First-principles data

ZrMgN₂ (I4₁/amd, #141) by r2SCAN => elongation of the Wulff shape 1, flatness of the crystal's equilibrium form 1.01, fraction of the Wulff shape covered by the predominant {hkl} family 42 %, average surface energy of the equilibrium crystal shape 1.35 J m-2, energy of formation of a 5 nm nanocrystal -1.473 eV/atom, Wulff shape sphericity Ψ 0.85
Ni₅La₉O₁₉ (Fmm2, #42) by r2SCAN => elongation of the Wulff shape 1.11, average surface energy of the equilibrium crystal shape 1.056 J m-2
ordered Mn₂Ga₀.₅Al₀.₅ (P1̄, #2) by r2SCAN => elongation of the Wulff shape 1.11, flatness of the crystal's equilibrium form 1.048, average surface energy of the equilibrium crystal shape 1.54 J m-2, energy of formation of a 5 nm nanocrystal -0.011 eV/atom, Wulff shape sphericity Ψ 0.92
Hf3ZnN (Cmcm) by r2SCAN => elongation of the Wulff shape 1.02, flatness of the crystal's equilibrium form 1.05, fraction of the Wulff shape covered by the predominant {hkl} family 31 %, average surface energy of the equilibrium crystal shape 2.126 J m-2, energy of formation of a 5 nm nanocrystal -0.706 eV/atom, Wulff shape sphericity Ψ 0.95
ordered HgGe₀.₅Si₀.₅P₂ (I4̄, #82) by r2SCAN+rVV10 => elongation of the Wulff shape 1.04, flatness of the crystal's equilibrium form 1, fraction of the Wulff shape covered by the predominant {hkl} family 19 %, average surface energy of the equilibrium crystal shape 0.86 J m-2, energy of formation of a 5 nm nanocrystal 0.080 eV/atom, Wulff shape sphericity Ψ 0.97
Zr₂Te₃ (C2/m, #12) by r2SCAN+rVV10 => elongation of the Wulff shape 1.14, flatness of the crystal's equilibrium form 1.04, fraction of the Wulff shape covered by the predominant {hkl} family 24 %, average surface energy of the equilibrium crystal shape 0.57 J m-2, energy of formation of a 5 nm nanocrystal -0.900 eV/atom, Wulff shape sphericity Ψ 0.89
Zr₂GeAsTe₂ (P4̄m2, #115) by r2SCAN+rVV10 => elongation of the Wulff shape 1, flatness of the crystal's equilibrium form 4.851, fraction of the Wulff shape covered by the predominant {hkl} family 68 %, average surface energy of the equilibrium crystal shape 0.47 J m-2, energy of formation of a 5 nm nanocrystal -0.847 eV/atom, Wulff shape sphericity Ψ 0.63
CrB-type YGe by r2SCAN+rVV10 => elongation of the Wulff shape 1.05, flatness of the crystal's equilibrium form 1.1, fraction of the Wulff shape covered by the predominant {hkl} family 60 %, average surface energy of the equilibrium crystal shape 1.229 J m-2, energy of formation of a 5 nm nanocrystal -0.776 eV/atom
Nd2TeSe (R3m) by r2SCAN+rVV10 => elongation of the Wulff shape 1.02, flatness of the crystal's equilibrium form 1, fraction of the Wulff shape covered by the predominant {hkl} family 60 %, average surface energy of the equilibrium crystal shape 0.89 J m-2, energy of formation of a 5 nm nanocrystal -1.717 eV/atom, Wulff shape sphericity Ψ 0.90
Pt₄Sr₂P₃ (I4̄m2, #119) by r2SCAN => elongation of the Wulff shape 1.05, flatness of the crystal's equilibrium form 1, average surface energy of the equilibrium crystal shape 0.87 J m-2, energy of formation of a 5 nm nanocrystal -0.906 eV/atom, Wulff shape sphericity Ψ 0.91
AgLiF₂ (R3̄m, #166) by r2SCAN => elongation of the Wulff shape 2.56, flatness of the crystal's equilibrium form 1, fraction of the Wulff shape covered by the predominant {hkl} family 94.5 %, average surface energy of the equilibrium crystal shape 0.32 J m-2
MnTl₂GeTe₄ (I4̄2m, #121) by r2SCAN+rVV10 => elongation of the Wulff shape 1.816, flatness of the crystal's equilibrium form 1, fraction of the Wulff shape covered by the predominant {hkl} family 32 %, average surface energy of the equilibrium crystal shape 0.37 J m-2, energy of formation of a 5 nm nanocrystal -0.243 eV/atom, Wulff shape sphericity Ψ 0.92
ScNaGe₂O₆ pyroxene by r2SCAN => elongation of the Wulff shape 1.2, flatness of the crystal's equilibrium form 1.11, fraction of the Wulff shape covered by the predominant {hkl} family 52 %, average surface energy of the equilibrium crystal shape 0.95 J m-2, energy of formation of a 5 nm nanocrystal -2.325 eV/atom, Wulff shape sphericity Ψ 0.872
spinel Ni2CoO4 (Fd-3m) by r2SCAN => elongation of the Wulff shape 1, flatness of the crystal's equilibrium form 1, average surface energy of the equilibrium crystal shape 1.482 J m-2, energy of formation of a 5 nm nanocrystal -1.123 eV/atom, Wulff shape sphericity Ψ 0.96
EuLu2O4 (Pnma) by r2SCAN => elongation of the Wulff shape 1.094, flatness of the crystal's equilibrium form 1.07, fraction of the Wulff shape covered by the predominant {hkl} family 27 %, average surface energy of the equilibrium crystal shape 1.25 J m-2, energy of formation of a 5 nm nanocrystal -3.483 eV/atom
Sn₃PbTe₄ (Pm3̄m, #221) by r2SCAN+rVV10 => elongation of the Wulff shape 1, flatness of the crystal's equilibrium form 1, average surface energy of the equilibrium crystal shape 0.373 J m-2, energy of formation of a 5 nm nanocrystal -0.235 eV/atom, Wulff shape sphericity Ψ 0.95
Ca3Pt2Al (Fd-3m) by r2SCAN (remark: with most of the surface rearranged) => elongation of the Wulff shape 1, flatness of the crystal's equilibrium form 1, fraction of the Wulff shape covered by the predominant {hkl} family 60 %, average surface energy of the equilibrium crystal shape 0.585 J m-2, energy of formation of a 5 nm nanocrystal -0.657 eV/atom, Wulff shape sphericity Ψ 0.92
chalcopyrite AlAgSe₂ by r2SCAN+rVV10 => elongation of the Wulff shape 1.19, flatness of the crystal's equilibrium form 1, fraction of the Wulff shape covered by the predominant {hkl} family 48 %, average surface energy of the equilibrium crystal shape 0.55 J m-2, energy of formation of a 5 nm nanocrystal -0.604 eV/atom, Wulff shape sphericity Ψ 0.925
FeTi₄Sb₂ (I4/mcm, #140) by r2SCAN => elongation of the Wulff shape 1.37, flatness of the crystal's equilibrium form 1, fraction of the Wulff shape covered by the predominant {hkl} family 58 %, average surface energy of the equilibrium crystal shape 1.18 J m-2, energy of formation of a 5 nm nanocrystal -0.272 eV/atom, Wulff shape sphericity Ψ 0.89
Y3GaN2 (P63/mmc) by r2SCAN => elongation of the Wulff shape 1.52, flatness of the crystal's equilibrium form 1, fraction of the Wulff shape covered by the predominant {hkl} family 54 %, average surface energy of the equilibrium crystal shape 1.252 J m-2, energy of formation of a 5 nm nanocrystal -1.260 eV/atom, Wulff shape sphericity Ψ 0.92
NbTi₅C₃ (C2/m, #12) by r2SCAN (remark: with most of the surface rearranged) => elongation of the Wulff shape 1.16, flatness of the crystal's equilibrium form 1, fraction of the Wulff shape covered by the predominant {hkl} family 25 %, average surface energy of the equilibrium crystal shape 2.59 J m-2, energy of formation of a 5 nm nanocrystal -0.437 eV/atom, Wulff shape sphericity Ψ 0.94
NbReSi (P-62m) by r2SCAN => elongation of the Wulff shape 1, flatness of the crystal's equilibrium form 1.15, average surface energy of the equilibrium crystal shape 2.263 J m-2, energy of formation of a 5 nm nanocrystal -0.294 eV/atom, Wulff shape sphericity Ψ 0.93
GaFe₃Li₄O₈ (R3̄m, #166) by r2SCAN+U+rVV10 => elongation of the Wulff shape 1, flatness of the crystal's equilibrium form 1.09, average surface energy of the equilibrium crystal shape 1.07 J m-2, energy of formation of a 5 nm nanocrystal -1.917 eV/atom
Ni₅Ba₂Ge₄ (C2/m, #12) by r2SCAN => elongation of the Wulff shape 1.09, flatness of the crystal's equilibrium form 1.74, fraction of the Wulff shape covered by the predominant {hkl} family 43 %, average surface energy of the equilibrium crystal shape 0.81 J m-2, energy of formation of a 5 nm nanocrystal -0.339 eV/atom, Wulff shape sphericity Ψ 0.86